According to r²SCAN+rVV10, the reaction O-H* + MoO2Br2 → O-MoO2Br* + HBr at a full inhibitor layer of acetic acid (bound by AcOH + OH* → C2H3O2* + H2O; 3.4 per nm²) on amorphous SiO2 with 4.1 OH per nm² (1.45 nm² cell) (remark: one patch of a glass that a learned potential made; the slab has a lower form) has a reacting H-Br distance at the transition state of 1.57 Å, a reacting Mo-O distance at the transition state of 2.10 Å, a reacting O-H distance at the transition state of 1.43 Å and a reacting Mo-Br distance at the transition state of 2.96 Å.
At the r²SCAN+rVV10 level, the reaction [C6H5N]H* + MoO2Br2 → [C6H5N]MoO2Br* + HBr at a full inhibitor layer of aniline (bound by aniline → C6H6N* + ½ H2; 2.6 per nm²) on bare Mo(110) (1.54 nm² cell) shows a reacting H-Br distance at the transition state of 1.54 Å, a reacting Mo-N distance at the transition state of 1.88 Å, a reacting N-H distance at the transition state of 1.63 Å and a reacting Mo-Br distance at the transition state of 3.88 Å.